Task: estimate the transition-state theory with Eckart tunneling on PW6B95-D3(BJ)//ωB97X-D3(BJ) result for the bimolecular oxidative-addition reaction between RhH(PF3)3(g) and HCl(g) producing RhH2Cl(PF3)3(g) (remark: the same calculation in ωB97M-V missed its lab check on rates; may be far slower at low pressure).
Answer: decadic logarithm of the reaction rate constant in cm³ per molecule per second at 100 °C in the high-pressure limit -17.3, decadic logarithm of the reaction rate constant in cm³ per molecule per second at 200 °C in the high-pressure limit -16.5, decadic logarithm of the reaction rate constant in cm³ per molecule per second at 300 °C in the high-pressure limit -15.9 and decadic logarithm of the reaction rate constant in cm³ per molecule per second at 400 °C in the high-pressure limit -15.5

Task: estimate the r2SCAN result for an O atom (bonded to 3 In; 3.84 Å from the defect) at an O vacancy (charge 0; the missing O was bonded to 2 In and 1 Ga; nearest metals Ga at 1.6 Å, In at 1.9 Å, In at 2.6 Å, Ga at 3.1 Å and In at 3.6 Å) in In-Ga-O in the amorphous phase (In:Ga at. ratio 2:1) (remark: such values missed their lab check; a learned potential made the glass).
Answer: nuclear quadrupole coupling constant C_Q of ¹⁷O 6.69 MHz and asymmetry η_Q of the quadrupole coupling tensor 0.33

Task: estimate the r2SCAN+rVV10 result for the reaction O-H* + SiH3(NiPr2) → O-SiH3* + HNiPr2 (first ligand exchange) on α-quartz SiO2(10-10) hydroxylated with 7.6 vicinal silanols per square nanometre (1.31 nm² supercell).
Answer: ZPVE correction to the energy barrier, referenced to an intermediate -0.01 eV, ZPE(TS) − ZPE(separated reactants) -0.08 eV, change in the pre-reaction adsorption energy on including ZPE 0.00 eV and ZPE(separated products) − ZPE(separated reactants) 0.04 eV

Q: What does harmonic transition-state theory on RPBE//rev-vdW-DF2 give for the surface step N2H4* + F* → NH2NH* + HF* on the (100) face of iridium (remark: a lower minimum lies just before the saddle)?
A: The log10 of the forward reaction rate per site in s⁻¹ at unit coverages and 200 °C is 13.0, the log10 of the forward reaction rate per site in s⁻¹ at unit coverages and 300 °C is 13.1 and the log10 of the forward reaction rate per site in s⁻¹ at unit coverages and 400 °C is 13.1.